Simulation summary

1. Na3AlH6 (space group P21/c), (001) surface: DFT-r2SCAN specific surface energy 0.42 J m⁻²
2. Ni2PSn (space group Pnma, orthorhombic): DFT-r2SCAN heat of formation -0.40 eV/atom
3. SbSiTe3 (space group R-3): r2SCAN+rVV10 V/N 32.4 Å3/atom
4. K2Mg3SiP4 (space group C222): DFT-r2SCAN V/N 24.3 Å3/atom
5. C14 zirconium dialuminide (space group P63/mmc, hexagonal): DFT-HSE06 HSE06 bulk modulus 121 GPa, shear modulus (HSE06) 99 GPa, E (HSE06) 233 GPa
6. Sr2Cu(SeO3)2Cl2 (space group P21/c): DFT-HSE06 calculated min. direct gap 3.70 eV
7. (001) LuNaO6Ti2 surface (space group Pmn21, orthorhombic): DFT-r2SCAN specific surface energy 1.25 J m⁻²
8. (20-21) BPt2Tm surface (space group P6222, hexagonal): DFT-r2SCAN specific surface energy 1.90 J m⁻²